{"compound": "TaAsTe", "space_group": "Immm", "method": "MS0", "DOS within ~0.2 eV of E_F [states/eV per atom]": 0.506}
{"compound": "Al3PAs2", "space_group": "I-4m2, #119", "system": "neutral vacant aluminum site (next to 4 As), 30-atom cell, from the pure elements", "method": "HSE06", "remark": "doubtful: it includes the strain energy of another functional's geometry", "formation energy E_f [eV]": 4.84}
{"compound": "SrGaBi", "space_group": "Pnma", "system": "(110) surface, 8.4 Å film", "method": "PBEsol", "DOS within ~0.2 eV of E_F [states/eV per atom]": 0.233}
{"compound": "RbAuSe", "space_group": "Cmcm", "system": "(100) surface, 6.8 Å film", "method": "HSE06", "E_surf [J/m2]": 0.15}
{"compound": "Ba2Cu3Se2O2", "space_group": "I4/mmm, #139", "system": "(100) face, 4.0 Å film", "method": "MACE-MPA-0 (machine-learned potential)", "E_surf [J/m2]": 0.48}
{"compound": "CaMgCu", "space_group": "Pbcm", "system": "(100) surface, 11.4 Å film", "method": "HSE06", "work function φ [eV]": 2.85}
{"compound": "Be2SnSiP4", "space_group": "I-4, #82", "method": "PBE0", "theoretical largest spacing between adjacent energy levels near the Fermi level [eV]": 2.310, "theoretical energy separation between the highest filled and lowest empty states [eV]": 2.310}
{"compound": "Pd-Zn compound PdZn5", "space_group": "Amm2, #38", "method": "r2SCAN", "compression modulus [GPa]": 118}
{"compound": "CuPtSb", "space_group": "Cmce", "system": "(010) surface, 12.0 Å film", "method": "PBEsol", "E_surf [J/m2]": 1.02}
{"compound": "Pd4P", "space_group": "I41/a", "system": "(110) surface, 5.4 Å film", "method": "HSE06", "remark": "doubtful: it includes the strain energy of another functional's geometry", "E_surf [J/m2]": 1.24}
{"compound": "Mg-Mn-Ga compound Mg6MnGa2", "system": "(10-10) thin film, about 14 Å thick (on the ordered crystal's own axes)", "method": "HSE06", "remark": "not the ground state", "total magnetic moment per atom [μB per atom]": 0.46}
{"compound": "silver iron zirconium fluoride AgFeZr2F11", "space_group": "C2/m, #12", "method": "HSE06", "theoretical energy separation between the highest filled and lowest empty states [eV]": 3.942, "max. atomic spin moment m_s [Bohr magnetons]": 3.628}